{"compound": "Sc2Cr4InGa", "space_group": "R-3m, #166", "method": "HSE06", "theoretical band gap [eV]": 0.91}
{"compound": "LiMg4AlP4", "space_group": "P3m1", "method": "r2SCAN", "formation energy [eV per atom]": -0.74}